{"compound": "SrCuSn", "space_group": "Imm2", "method": "r2SCAN", "formation energy [eV per atom]": -0.45}